Calculated properties

Formula	Space group	Case	Method	Remark	Result
wurtzite AlN	-	magnesium–hafnium defect pair (Mg_Al–Hf_Al), charge 0, atom: N with 2 Al at 1.86 Å, 1 Hf at 1.98 Å and 1 Mg at 2.07 Å, 2.0 Å from the defect	HSE06 ΔSCF on r2SCAN geometries	such values missed their lab check	core-level N 1s binding-energy shift (relative to the perfect crystal) -0.35 eV
Ir at the Σ3 (111)[1-10] symmetric tilt grain boundary of bcc Mo	-	substituted for Mo where the boundary is most open, one solute atom per 0.69 nm² of grain boundary	r2SCAN meta-GGA	this method missed its lab check	segregation energy from a substitutional site in bulk Mo (negative if bound) -1.18 eV
(2×2)-O_hcp/Ru(0001) at θ_O = 0.25	-	surface Ru atom (bonded to 9 Ru, and to Cl of the adsorbate; 1.2 Å below the adsorbate-free surface's top heavy atom; one of 2 alike) beside intact adsorbed AlMeCl2, adsorption density 0.99 nm⁻²	r2SCAN ΔSCF on r2SCAN+rVV10 geometries	its lab check passed, but had no case like this	core-level Ru 3d5/2 binding energy (from the Fermi level, calibrated to one measured line) 279.60 eV; core-level Ru 3d5/2 binding-energy shift (relative to the substrate's own line) -0.39 eV; initial-state part of the Ru 3d5/2 shift (relative to the substrate's own line) -0.34 eV; final-state (screening) part of the Ru 3d5/2 shift (relative to the substrate's own line) -0.05 eV
amorphous In-Ga-Zn oxide (In:Ga:Zn = 1:3:6)	-	Zn atom (bonded to 3 O and 1 H; to 4 O without the defect; 1.93 Å from the defect) at an O vacancy holding two H (charge 0; as two H on metals; the missing O was bonded to 2 Ga and 1 Zn; nearest metals Ga at 1.8 Å, Ga at 1.9 Å, Zn at 2.5 Å, Ga at 2.6 Å and Zn at 3.2 Å)	r2SCAN meta-GGA	such values missed their lab check; a learned potential made the glass	quadrupole coupling C_Q of ⁶⁷Zn 40.8 MHz; field-gradient asymmetry η 0.47
MgZn3Se4	P-43m	interstitial O, an ordered alloy, with the pure elements as reservoirs	r2SCAN with HSE06 band edges	a lower state may be missing; not checked against measurements	formation energy with Fermi level in mid gap -0.35 eV; most stable charge with Fermi level in mid gap 0.00 e
ordered Hf0.5Zr0.5O2	Pc	carbon–aluminum defect pair (C_O–Al_Zr), polar orthorhombic phase, Hf and Zr in alternate (001) planes, charge +3, at a 3-fold site of O, C1 symmetry, local vibrational mode: the highest of 3	PBEsol at r2SCAN's lattice	its lab check passed, but had no case like this	harmonic wavenumber 1334 cm-1
gas-phase abstraction Ru(p-cymene)(1,3-cyclohexadiene) + CH3 → Ru(cyclo[C(C(CH3)2)CHCHC(CH3)CHCH])(1,3-cyclohexadiene) + CH4	-	chd: 1,3-cyclohexadiene, cymene: p-cymene	ωB97M-V//ωB97X-D3(BJ)	this method missed its lab check on activation energies	activation enthalpy at 298 K (from separated reactants, doublet path) 30.5 kJ/mol
CaF2	Fm-3m	oxygen substituting for fluorine (O_F), net magnetization 1 μB (q = 0), 0 μB (q = -1)	DD-r2SCAN	from an extrapolated curve; such barriers missed their lab check, and real ones can be far lower	Marcus capture barrier (electron capture at charge 0) 1.81 eV
amorphous ternary oxide containing gallium and zinc in a mole ratio of 1 to 5	-	O atom (bonded to 1 Ga and 2 Zn; 2.64 Å from the defect) at an O vacancy holding one H (charge +1; as H on metal; the missing O was bonded to 2 Ga and 1 Zn; nearest metals Ga at 1.9 Å, Ga at 2.0 Å, Zn at 2.6 Å, Zn at 3.0 Å and Zn at 3.4 Å)	HSE06 on r2SCAN geometries	such values missed their lab check; a learned potential made the glass	quadrupole coupling C_Q of ¹⁷O 5.60 MHz
amorphous ternary oxide containing indium and gallium in a mole ratio of 3 to 1	-	O atom (of a hydroxyl; neighbours In at 2.16 Å (which has 5 O), In at 2.36 Å (7 O), In at 2.47 Å (6 O); H at 0.979 Å; 0.98 Å from the defect) at interstitial H (charge +1; as a hydroxyl; nearest metals In at 2.7 Å, In at 2.7 Å, In at 2.8 Å, In at 2.9 Å and In at 3.0 Å)	r2SCAN ΔSCF	a learned potential made the glass; includes a lasting rearrangement of the glass; without the cell's charged background, about 0.2 eV higher per unit of positive charge	core-level O 1s binding-energy shift (relative to its element's mean in the defect-free film) 1.33 eV
HfO2(001) (monoclinic, aminated, 3.8 bridging NH2 + 3.8 bridging OH per nm²)	-	C atom (in C7H5CoO2; bonded to O and Co, and to N of the surface) of reacted CoCp(CO)2 (turned into C7H7CoNO2 (with NH2 from the slab, on Hf)), adsorption density 0.95 nm⁻²	r2SCAN on r2SCAN+rVV10 geometries	the surface is metastable, as it has a lower form; other products may be lower; less sure, as electrons probably drifted into a level that the hole pulls down	Bader charge of C (with the core hole, counting its charge) 0.19 e; adsorbate's gain of Bader electrons with the core hole (which overstates the charge transfer) 0.87
stibnite Sb2S3	Pnma	Cl on S's site, on the 4c site with 3 Sb neighbours at a mean 2.75 Å	r2SCAN+rVV10 with HSE06 band edges	this method missed its lab check	transition level above valence band (+1/-1) 1.43 eV; transition level below conduction band (+1/-1) 0.40 eV
clean (111) surface of copper	-	O atom (bonded to C and Ti, and to Cu of the surface; one of 2 alike) of intact adsorbed Ti(OMe)4, adsorption density 1.14 nm⁻²	PBEsol ΔSCF on r2SCAN+rVV10 geometries	not checked against measurements	core-level O 1s binding-energy shift (relative to O bonded to C and Ti in gaseous Ti(OMe)4, after adding the adsorbate-free surface's work function) -0.39 eV
perovskite BaTiO3 with 1 Mg for Ti and 2 La for Ba in 8 formula units	-	lowest arrangement found, stress-free, space group Amm2, pseudocubic axes a ≤ b ≤ c	DFT-LDA	not checked against measurements; functionals disagree on whether it's polar; the cell is polar, so this may be a frozen ferroelectric's response; includes local shifts around the defects	ionic polarization from formal charges 15.6 μC/cm²
rock-salt MgO	-	vacancy–titanium defect pair (V_O–Ti_Mg), charge 0, spin 1, about C4v symmetry, nucleus: Ti with 5 O at 2.14 to 2.27 Å, part of the defect and with the most spin	HSE06 hybrid DFT	transition-metal guests' couplings missed their lab check; much of the isotropic part may be the PAW potential's error; the orbital term is left out, and may be large	isotropic ⁴⁷Ti hyperfine coupling a 24.2 MHz
ordered In0.5Ga0.5As	-	recoiling In atom, CuAu-ordered zinc blende, PKA bonded to 4 As, 144-atom supercell, 0 K, recoil ≈3° off [001], 50° from the nearest bond direction, impact parameter 2.0 Å to the As atom 1.7 Å ahead	r2SCAN molecular dynamics	-	greatest kinetic energy of any other atom (after a recoil of 6.91 eV) 0.9 eV; greatest kinetic energy of any other atom (after a recoil of 8.29 eV) 1.1 eV; greatest kinetic energy of any other atom (after a recoil of 9.95 eV) 1.2 eV; greatest kinetic energy of any other atom (after a recoil of 11.9 eV) 1.3 eV; greatest kinetic energy of any other atom (after a recoil of 14.3 eV) 1.3 eV; greatest kinetic energy of any other atom (after a recoil of 17.2 eV) 2.2 eV
CH2C* → CH2* + C* on Rh(100)	-	-	r2SCAN+rVV10//rev-vdW-DF2	the same calculation in rev-vdW-DF2 missed its lab check; further bonds break past the saddle	activation barrier from the adsorbed reactant 1.11 eV
diffusion of the pair of substitutional Co and a vacancy on Ru sites along the Σ3 (111)[1-10] symmetric tilt grain boundary in CsCl-type RuAl	-	-	RPBE	not checked against measurements	segregation energy from the same defect in bulk RuAl (negative if bound) -0.78 eV
Mo at the Σ3 symmetric tilt boundary with (111) boundary plane and [1-10] tilt axis in fcc Ir	-	areal solute density 1/0.77 nm⁻²	GGA-PBEsol	the same calculation in r2SCAN missed its lab check	segregation energy from a substitutional site in bulk Ir (negative if bound) (most stable site) -0.08 eV
c-BN	-	hydrogen–sulfur defect pair (H_i–S_N), charge +1, spin 1/2, about Cs symmetry, nucleus: H with 1 N at 1.03 Å and 1 B at 1.34 Å, part of the defect, 1.34 Å from the atom with the most spin	HSE06 hybrid DFT	this charge is never the stable one	principal ¹H hyperfine value (smallest in size) 75.0 MHz; principal ¹H hyperfine value (middle in size) -83.7 MHz; principal ¹H hyperfine value (largest in size) -87.4 MHz
substitutional carbon (C_O) with additional hydrogen near the a-Al2O3/a-InGa3Zn2O8 heterointerface	-	1.8 Å from interface 1 on the amorphous InGa3Zn2O8 side	TASK	one site in one model; a metastable level in HSE06; the glass itself may hold the carrier; the passivant doesn't stay bonded at the defect; includes a wider rearrangement of the stack; an unsure charge correction; its depth differs with its charge; the same calculation in HSE06 missed its lab check	transition level above valence band of amorphous InGa3Zn2O8 (+3/+2) 2.50 eV
O-covered Pd(111) at a coverage of 5.1 O atoms/nm², starting from the clean surface	-	in-plane supercell area: 0.79 nm2	r2SCAN+rVV10	a rebuilt layer, which a real surface needn't reach; its electronic state is in doubt; r2SCAN+rVV10's magnetism here may be an artefact; this method missed its lab check on level shifts	work function 5.84 eV; change in work function from the unmodified surface 0.58 eV
Si(100)-(2×1), with one H on each dimer atom	-	band of the antisymmetric C-H stretch of CH2 bonded to two C (one mode per cell) at the reacting site after the step Si-H* + Ru(EtCp)(dmpd) → Si-Ru(EtCp)* + Hdmpd (dmpd = 2,4-dimethylpentadienyl), 1.2 nm² cell	r2SCAN+rVV10	the product may have lower forms	mean length of the stretching bonds 1.097 Å; Cartesian force constant between the bond's two atoms (along the bond) 28.6 eV/Å²
gaseous ScF2	-	name: scandium difluoride	G0W0@ωB97X-D3(BJ)//ωB97X-D3(BJ)	not checked against measurements	binding energy of occupied level 1 (counted from the highest, with levels of like energy grouped) 7.0 eV; binding energy of occupied level 2 (counted from the highest, with levels of like energy grouped) 14.1 eV; binding energy of occupied level 3 (counted from the highest, with levels of like energy grouped) 14.3 eV; binding energy of occupied level 4 (counted from the highest, with levels of like energy grouped) 14.6 eV; binding energy of occupied level 5 (counted from the highest, with levels of like energy grouped) 14.9 eV; binding energy of occupied level 6 (counted from the highest, with levels of like energy grouped) 34.5 eV